At the HSE06 on r²SCAN geometries level, an O atom (bonded to 1 In, 1 Ga and 2 Zn at 1.91 to 2.24 Å) in amorphous InGaZnO4 of low density (5.53 g/cm³) (defect-free, quenched sample 2) (remark: such values missed their lab check; a learned potential made the glass) shows a nuclear quadrupole coupling constant C_Q of ¹⁷O of -2.02 MHz.